DFT results

| Compound | Space group | Theory | Remark | Result |
|---|---|---|---|---|
| BaSr3Bi2O | Immm | DFT-PBEsol | - | hole mass (harmonic mean over directions) 0.183 m_e; shear modulus (Hill average) 24.08 GPa; Young's modulus (Hill average) 60.08 GPa; highest zone-centre vibration of the computed cell 278.2 cm⁻¹; Poisson's ratio (Hill average) 0.248; longitudinal speed of sound in a polycrystal 3.425 km/s |
| VN2F4 | P-1 | HSE06+D3(BJ) | doubtful | hole mass (harmonic mean over directions) 6.364 m_e |